Calculated properties

Crystal & Space group & Functional & Result \\
\hline
Ta14NbRu & Cmmm, #65 & r2SCAN meta-GGA & second-order elastic constant C44 65.7 GPa; second-order elastic constant C55 68.6 GPa; second-order elastic constant C66 60.3 GPa \\
MnTa2F12 & P-1 & r2SCAN+U+rVV10 & second-order elastic constant C24 0.5 GPa; second-order elastic constant C25 0.1 GPa; second-order elastic constant C26 0.8 GPa; second-order elastic constant C34 0.4 GPa; second-order elastic constant C35 -3.5 GPa; second-order elastic constant C36 2.3 GPa \\
KBa2ReN4 & P21 & r2SCAN meta-GGA & second-order elastic constant C46 -3.0 GPa \\
Sr2Pt3Sn & R-3m, #166 & r2SCAN meta-GGA & second-order elastic constant C11 167 GPa; second-order elastic constant C12 60.5 GPa; second-order elastic constant C13 77.7 GPa; second-order elastic constant C33 185 GPa; second-order elastic constant C44 27.5 GPa; second-order elastic constant C14 2.8 GPa \\
Fe2Pd8In & C2/m, #12 & r2SCAN meta-GGA & second-order elastic constant C11 253 GPa; second-order elastic constant C12 147 GPa; second-order elastic constant C13 113 GPa; second-order elastic constant C22 209 GPa; second-order elastic constant C23 144 GPa; second-order elastic constant C33 249 GPa \\
TiCuSiP & P4/nmm, #129 & r2SCAN meta-GGA & second-order elastic constant C11 289 GPa; second-order elastic constant C12 99.5 GPa; second-order elastic constant C13 85.0 GPa; second-order elastic constant C33 204 GPa; second-order elastic constant C44 87.7 GPa; second-order elastic constant C66 119 GPa \\
TaNb4Cu4Si4 & I4/m, #87 & r2SCAN meta-GGA & second-order elastic constant C11 317 GPa; second-order elastic constant C12 143 GPa; second-order elastic constant C13 136 GPa; second-order elastic constant C33 310 GPa; second-order elastic constant C44 136 GPa; second-order elastic constant C66 118 GPa \\
Sc3RhPdPtGa3 & P-6, #174 & r2SCAN meta-GGA & second-order elastic constant C11 205 GPa; second-order elastic constant C12 106 GPa; second-order elastic constant C13 110 GPa; second-order elastic constant C33 120 GPa; second-order elastic constant C44 54.2 GPa \\
SrCa2VF8 & P2/m & r2SCAN+U & second-order elastic constant C46 2.4 GPa \\
BaIr2Zn & R3m, #160 & r2SCAN meta-GGA & second-order elastic constant C11 244 GPa; second-order elastic constant C12 111 GPa; second-order elastic constant C13 21.3 GPa; second-order elastic constant C33 119 GPa; second-order elastic constant C44 10.4 GPa; second-order elastic constant C14 5.5 GPa \\
Mg5NiO6 & C2/m, #12 & r2SCAN+U & second-order elastic constant C46 -14.7 GPa \\
PdAgGa4 & Fddd, #70 & r2SCAN meta-GGA & second-order elastic constant C44 35.4 GPa; second-order elastic constant C55 49.5 GPa; second-order elastic constant C66 10.5 GPa \\